crystal & symmetry & functional & formation energy per atom [eV atom⁻¹] \\
\hline
Bi2Se & P-3m1, no. 164 & PBE+D3(BJ) & -0.18 \\